molybdenum monoboride (I41/amd, No. 141), -1.5% uniaxial strain along [001]; HSE06; mean density of states in a window of roughly ±0.2 eV centred on E_F 0.274 states/eV per atom; energy relative to the unstrained structure 3.821 meV per atom; uniaxial stress (+ tensile, − compressive) -7.949 GPa
Ba1 Cu1 Zn3 (Pm-3m, No. 221); rev-vdW-DF2; mean density of states in a window of roughly ±0.2 eV centred on E_F 0.622 states/eV per atom
Ca2 In1 (P-62m, No. 189), on the lattice of Sr2In; r2SCAN+SOC; mean density of states in a window of roughly ±0.2 eV centred on E_F 0.660 states/eV per atom
Al3 Au4 La1 (P4/mmm, No. 123), on the lattice of LaAu4Ga3; HISS (remark: doubtful); mean density of states in a window of roughly ±0.2 eV centred on E_F 0.443 states/eV per atom
epsilon-Cu3Sn (Pmmn, No. 59), +1.5% shear strain between [010] and [100]; optPBE-vdW; mean density of states in a window of roughly ±0.2 eV centred on E_F 0.278 states/eV per atom; energy relative to the unstrained structure 0.553 meV per atom; shear component of the stress tensor 0.795 GPa
Fe5 Sn1 (P-3m1, No. 164), -1.5% biaxial strain in the (0001) plane; PBEsol; mean density of states in a window of roughly ±0.2 eV centred on E_F 0.782 states/eV per atom; degree of spin polarisation around E_F -24.42 %; largest single-site spin moment (m_max) 2.404 μB; avg. in-plane stress (+ = tension) -5.927 GPa
ordered Ta0.5Nb0.5N (Imm2, No. 44), +2.4% biaxial strain in the (001) plane; r2SCAN; mean density of states in a window of roughly ±0.2 eV centred on E_F 0.036 states/eV per atom; energy relative to the unstrained structure 28.69 meV per atom; avg. in-plane stress (+ = tension) 17.29 GPa
Ga2AlN2Sb (P3m1); LDA (VWN); mean density of states in a window of roughly ±0.2 eV centred on E_F 0.190 states/eV per atom
LaAlO (P4/nmm), +2% biaxial strain in the (001) plane, other dimensions held; PBEsol; mean density of states in a window of roughly ±0.2 eV centred on E_F 0.544 states/eV per atom; energy relative to the unstrained structure 6.890 meV per atom; avg. in-plane stress (+ = tension) 2.506 GPa
Fe5 Pt3 (I-4m2, No. 119); r2SCAN; mean density of states in a window of roughly ±0.2 eV centred on E_F 0.615 states/eV per atom; degree of spin polarisation around E_F -59.40 %; largest single-site spin moment (m_max) 3.255 μB
Fe1 Hf3 (Pm-3n, No. 223); r2SCAN (remark: not the ground state); mean density of states in a window of roughly ±0.2 eV centred on E_F 1.111 states/eV per atom; degree of spin polarisation around E_F 4.14 %; shear modulus (VRH average) 28.71 GPa; Young's modulus (Voigt–Reuss–Hill average) 79.32 GPa; elastic stiffness c11 140.7 GPa; elastic stiffness c12 97.01 GPa
Ir3 Si1 (I4/mcm, No. 140), -2% biaxial strain in the (110) plane; PBEsol (remark: doubtful: the average over energy may be far from the value at the Fermi level itself, and can even change the other way); mean density of states in a window of roughly ±0.2 eV centred on E_F 0.572 states/eV per atom
cobalt sesquiselenide (R-3, No. 148); r2SCAN; mean density of states in a window of roughly ±0.2 eV centred on E_F 0.296 states/eV per atom; degree of spin polarisation around E_F 20.05 %; largest single-site spin moment (m_max) 1.659 μB
Ca1 Cu3 O4 (Cmmm, No. 65); optB86b-vdW+SOC; mean density of states in a window of roughly ±0.2 eV centred on E_F 0.330 states/eV per atom; largest single-site spin moment (m_max) 0.164 μB; largest magnitude of the atomic orbital moment μ_L 0.032 μB
Cd1 Sn1 Ti6 (Pmm2, No. 25); LDA; mean density of states in a window of roughly ±0.2 eV centred on E_F 1.032 states/eV per atom
Ni5Si (Cmmm); r2SCAN; mean density of states in a window of roughly ±0.2 eV centred on E_F 0.820 states/eV per atom; degree of spin polarisation around E_F -51.51 %; largest single-site spin moment (m_max) 0.404 μB